Q: What does LAK on r2SCAN geometries give for an O atom (neighbours Ga at 1.78 Å (which has 3 O), Zn at 1.94 Å (5 O), Zn at 2.05 Å (6 O); 2.83 Å from the defect) at an O vacancy (charge +1; the missing O was bonded to 1 In, 1 Ga and 2 Zn; nearest metals Ga at 1.9 Å, Zn at 2.2 Å, Zn at 2.3 Å, In at 2.5 Å and Zn at 3.3 Å) in amorphous InGaZnO4 (remark: not checked against measurements; a learned potential made the glass; it may ionize in a larger cell; this form is never the stable one in HSE06)?
A: The ¹⁷O isotropic hfcc is -46.0 MHz, the smallest-magnitude principal component of the oxygen-17 hyperfine interaction is -36.3 MHz, the principal value of A(¹⁷O) with the second-largest magnitude is -36.6 MHz and the principal value of A(¹⁷O) with the largest magnitude is -65.2 MHz.

Task: estimate the LAK on r2SCAN geometries result for an O atom (bonded to 2 In, 1 Ga and 1 Zn at 1.93 to 2.18 Å) in a-InGaZnO (In:Ga:Zn = 4:2:3) (pristine structure from quench run 1) (remark: such values missed their lab check; a learned potential made the glass).
Answer: ¹⁷O C_Q 2.55 MHz

Task: estimate the HSE06 ΔSCF on r2SCAN+rVV10 geometries result for a C atom (in C4H10AlO; bonded to 3 H and Al) of the adsorbed product of the step O-H* + AlMe2(OiPr) → O-AlMe(OiPr)* + CH4 on α-cristobalite SiO2 (101) with silanol number αOH = 4.9 nm⁻² (single silanols) (coverage 0.61 × 10¹⁴ cm⁻²) (remark: its lab check passed, but had no case like this; the product may have lower forms).
Answer: binding energy Eb of the carbon 1s level with respect to the vacuum level of the surface without adsorbates (calibrated to one measured line) 289.09 eV

Task: estimate the RPBE//r2SCAN+rVV10 result for the reaction BuSH → SBu* + H* (by S-H scission; BuSH = butanethiol) on bare Ru(0001) (1.01 nm² cell) (remark: r2SCAN+rVV10 missed its lab check on barriers).
Answer: activation barrier from the adsorbed state 0.14 eV and energy of the transition state with respect to the separated reactants -0.26 eV

Q: What does RPBE//rev-vdW-DF2 give for loss of one I from SiI2OC(CH3)(CHC(CH3)(O))* to form SiIOC(CH3)(CHC(CH3)(O))* and I* on mixed Ni/Si-terminated NiSi(111) (remark: not checked against measurements)?
A: The energy of reaction with all species adsorbed separately is -0.46 eV.

Q: What does r²SCAN give for an O atom (bonded to 2 In and 1 Zn; 3.40 Å from the defect) at an O vacancy holding one H (charge +1; as H on metal; the missing O was bonded to 1 In, 1 Ga and 2 Zn; nearest metals Ga at 1.8 Å, Zn at 2.0 Å, In at 2.1 Å, Zn at 2.7 Å and Zn at 3.0 Å) in a-InGaZnO (In:Ga:Zn = 5:1:6) (remark: not checked against measurements; a learned potential made the glass; without the cell's charged background, about 0.2 eV higher per unit of positive charge; with the core hole its sign may differ)?
A: The initial-state O 1s core-level binding energy shift relative to the O average in the defect-free film is 0.00 eV and the initial-state oxygen 1s core-electron binding energy minus that of the same atom without the defect is 0.08 eV.

Task: estimate the ωB97M-V//ωB97X-D3(BJ) result for the gas-phase dipolar dissociation e⁻ + FeO → Fe⁺ + O⁻ + e⁻ (remark: not checked against measurements; the double hybrid and the other functionals disagree; a ground state's spin is unsure).
Answer: thermochemical threshold at 0 K 10.41 eV

Q: What does scalar-relativistic CCSD(T) give for an isolated pair of neutral F and V atoms (lowest electronic state found, relative to the separate atoms) (remark: not checked against measurements)?
A: The two-body interaction energy at 0.45 Å separation is 650.0 eV, the two-body interaction energy at 0.5 Å separation is 467.5 eV, the two-body interaction energy at 0.6 Å separation is 244.6 eV, the two-body interaction energy at 0.7 Å separation is 134.6 eV, the two-body interaction energy at 0.8 Å separation is 78.08 eV and the two-body interaction energy at 0.9 Å separation is 46.25 eV.

Task: estimate the r2SCAN on HSE06 geometries result for the point defect W_i in 4H-SiC (4H polytype, charge +1, spin 1/2, about C3v symmetry, nucleus: W with 6 C at 2.19 to 2.31 Å and 6 Si at 2.21 to 2.55 Å, part of the defect and with the most spin).
Answer: integrated spin magnetization in the atom's Voronoi volume 0.516 electrons

Q: What does rev-vdW-DF2 give for Co(0001) with adsorbed CH2CNC?
A: The closest C(ads)–Co(surf) contact is 1.86 Å, the closest N(ads)–Co(surf) contact is 2.10 Å, the d_max(C-N) within the adsorbate is 1.41 Å, the C-C bond length of the adsorbed species is 1.43 Å and the d_max(C-H) within the adsorbate is 1.10 Å.

Task: estimate the GGA-PBEsol result for Mg-V co-doped wurtzite AlN with 4.17% Mg and 2.08% V on the cation sites (fully relaxed, single Al45Mg2VN48 SQS).
Answer: c-axis longitudinal acoustic velocity with piezoelectric stiffening 10.49 km/s

Q: What does optB88-vdW//rev-vdW-DF2 give for Ir(CH2CHCH2)* dissociation to Ir(CH2CCH2)* + H* at the (111) surface of iridium (remark: the same calculation in rev-vdW-DF2 missed its lab check)?
A: The activation energy (Ea) relative to the adsorbed reactant state is 1.07 eV.